tetragonal Fe2Ni12InGa (space group I4/mmm, #139)
functional: r²SCAN
density of states within about 0.4 eV of the Fermi level: 0.581 states/eV per atom
spin polarisation near the Fermi level: -46.17 %
largest spin moment on one atom: 3.132 μB